r2SCAN+rVV10 with HSE06 band edges run on Ru(10-10) deposited on CuCrO2(11-20) (remark: this method failed a lab check: a barrier's change between two metals on one substrate) finished: Schottky barrier height for electrons = 1.73 eV, Schottky barrier height for holes = 1.53 eV
r2SCAN+rVV10 with HSE06 band edges run on single-layer PtTe2/Zr(0001) (remark: the sheet didn't stay whole; this method failed a lab check: a barrier's change between two contacts, against spectra) finished: Schottky barrier height for electrons = 1.08 eV, Schottky barrier height for holes = -0.428 eV
r2SCAN+rVV10 with HSE06 band edges run on V3Si(110) deposited on NdPdBi(110) (remark: this method failed a lab check: a barrier's change between two metals on one substrate; 4f levels left out) finished: Schottky barrier height for electrons = 0.210 eV, Schottky barrier height for holes = 0.00331 eV
r2SCAN+rVV10 with HSE06 band edges run on Au(111) deposited on BaAl2O4(0001) (remark: this method failed a lab check: a barrier's change between two metals on one substrate) finished: Schottky barrier height for electrons = 2.86 eV, Schottky barrier height for holes = 2.77 eV